1. imidazole adsorbed on bare Cu(111), non-dissociative adsorption, θ = 1.14 nm⁻²: r2SCAN+rVV10 shortest interfacial N-Cu bond, adsorbate N to substrate Cu 2.01 angstrom, maximum change in C–N bond length upon adsorption -0.012 angstrom